DFT results

compound, symmetry, system, theory, remark, result
tantalum at the Σ13 (431)[1̄11] symmetric tilt boundary of face-centered cubic Cu, -, "solute swapped for a Cu atom 3.1 Å from the plane of the boundary, one per 0.98 nm² of boundary area", r2SCAN, this method missed its lab check, segregation energy relative to a substitutional site in bulk Cu (negative = favorable segregation) -0.38 eV
Ge (germanium), -, "complex of a substitutional S impurity and interstitial O (S_{Ge}–Oᵢ), charge-state-specific ground-state geometry", r2SCAN, -, "minimum principal component of the elastic dipole tensor, charge state +2, Fermi level at the valence band maximum (positive for expansion) 3.3 eV; middle eigenvalue of the elastic dipole tensor, charge state +2, EF at the valence band maximum (positive for lattice expansion) 5.0 eV; largest principal value of the elastic dipole tensor in charge state +2 with the Fermi level at the VBM (positive for lattice expansion) 14.8 eV"
interstitial O near the a-HfO₂/a-Al₂O₃ interface, -, "interface 2, 0.3 Å inside the a-Al₂O₃, the 0 charge state binding to 2 Al and 1 Hf, the -2 state to 2 Al and 1 Hf", HSE06, one site in one model; shallow levels aren't counted; includes a wider rearrangement of the stack; the defect moves or rebonds away from this site, equilibrium trap charge state with EF at Ev of a-HfO₂ 0.00 e; stable charge q with the Fermi energy at the amorphous HfO₂ conduction-band edge -2 e
the aqueous cleavage of the Ga-P bond of GaCl2(H2O)-PH2 (a cluster model of GaP) by H3PO4, -, "3 further explicit waters, etchant at 1 mol/L, a path on which the metal first binds the new group", r²SCAN-D4/SMD//B3LYP-D4, "this method missed its lab check; in ωB97M-V/SMD it lies below a neighboring minimum, so is no barrier from that side; includes the metal's uptake of water; the metal may hold too few waters", "G(TS3, Ga-P breaking) − ΣG(isolated reactants) at 25 °C -7.5 kJ/mol"
"(11̄02) face of alpha-phase Al₂O₃, hydroxylated to 4.1 terminally bound and 4.1 bridge-bonded OH per nm²", -, "Hf atom (bonded to 4 Cl, and to 3 O of the surface) of intact adsorbed HfCl4, coverage = 0.82/nm2", r²SCAN ΔSCF on r²SCAN+rVV10 geometries, not checked against measurements; a bond of the surface opens; less sure for a transition metal in a compound, shift in Hf 4f7/2 core ionisation energy relative to hafnium attached to 4 Cl in HfCl₄ gas -2.20 eV; initial-state contribution to the Hf 4f7/2 core-level shift relative to Hf bonded to 4 Cl in gas-phase HfCl₄ -1.10 eV; final-state contribution to the Hf 4f7/2 core-level shift relative to Hf bonded to 4 Cl in gas-phase HfCl₄ -1.10 eV
monoclinic HfO2, P21/c, "N on O's site next to N on O's site, on the O site with 4 Hf neighbours at a mean 2.20 Å and the O site with 4 Hf neighbours at a mean 2.20 Å, net spin 1 μB at charge -1 and 0 μB at charge -2, in a metastable form at charge -2", HSE06, one charge is never the lowest (negative U); the pair isn't bound at some charges; the host also self-traps holes; such values missed their lab check, 0 K emission peak width (FWHM) for capture of a VBM hole by the -2 charge state 0.47 eV
α-cristobalite SiO₂(101) at a hydroxyl coverage of 4.9 nm⁻² (one OH per silanol Si), -, "reaction Mg-O-H* + TiCl4 → Mg-O-TiCl3* + HCl (next cycle's ligand exchange; following O-H* + MgCp2 → O-Mg(C5H5)* + CpH and then O-Mg(C5H5)* + H2O → O-Mg(OH)* + CpH; the grafted Mg is bonded to two O and one OH of the surface), simulation cell of area 1.63 nm²", RPBE//r²SCAN+rVV10, not checked against measurements; the reference surface relaxed to a lower form; the starting fragment isn't quite the equation's, "final-state energy with the by-product desorbed, referenced to the isolated reactants -0.12 eV; energy of the separated products relative to the separated reactants for the best site identified -0.22 eV; E(adsorbed products before desorption) − E(separated reactants) -0.24 eV; ΔE_des (gaseous product) 0.12 eV"
rutile (titanium dioxide), -, "Rh-for-Ti substitution (Rh_{Ti}), m = 2 μB (q = +1) and 1 μB (q = 0), metastable geometry for q = +1 and 0", HSE06, depends on the cell's size, (+/0) thermodynamic transition level above the valence band edge 0.81 eV; (+/0) thermodynamic transition level below the conduction band edge 2.61 eV